Calculated properties

We ran r2SCAN+rVV10 on LiTl(110) (Pm-3m) on Na(110) (Im-3m) and found that its work of separation is 0.825 J/m², its shortest distance across is 2.87 Å and its contact potential is 0.681 eV.
We ran r2SCAN+rVV10 on Zr₂InN(0001) (P6₃/mmc) on La₂Si₂O₇(011) (P2₁/c) and found that its shortest distance across is 2.09 Å and its interface dipole is 3.16 eV.
When P-62m TaN(11-20) on Pm-3m BaZrO3(100) is calculated with r2SCAN+rVV10 with HSE06 band edges (remark: this method failed a lab check: a barrier's change between two metals on one substrate), the electron barrier is 2.09 eV and the hole barrier is 2.59 eV.
We ran r2SCAN+rVV10 with HSE06 band edges on F-43m AlAs(110) on I4/mmm Ca4Sb2O(001) and found that its valence offset (film less substrate) is -0.691 eV and its conduction offset (film less substrate) is -0.0754 eV.